Computed values

AgCa₆Mg₅ in No. 65 by r2SCAN meta-GGA (remark: metallic, and in good metals electrons carry most of the heat) -> B/G 1.89, longitudinal acoustic velocity 4.69 km s⁻¹, sound velocity vT (shear mode) 2.62 km s⁻¹, average sound speed v_avg 2.91 km s⁻¹, Debye temperature 279 K, minimum lattice thermal conductivity 0.57 W/m-K
HfTa2Ru3 in P4/mmm by r2SCAN meta-GGA -> ρλ along the worst axis 13.5 ×10⁻¹⁶ Ω m², spin polarization of the current 17 %
AgCa₅Zn₂ in No. 140 by r2SCAN meta-GGA -> mean net atomic charge of Ca from Bader analysis 1.24 e, mean net atomic charge of Ag from Bader analysis -2.57 e, mean net atomic charge of Zn from Bader analysis -1.79 e
HfSeTe in No. 156 by HSE06 hybrid DFT -> theoretical smallest direct band-gap energy Eg,dir 1.32 eV, theoretical band gap including spin-orbit coupling 0.00 eV